| Compound | Space group | System | Functional | Remark | Spin polarization near EF [%] | Strain energy Es [meV/atom] |
|---|---|---|---|---|---|---|
| HfO₈Ti₂V | Cmm2 | -1% (100) biaxial strain | GGA-PBEsol | doubtful | 92.89 | 4.196 |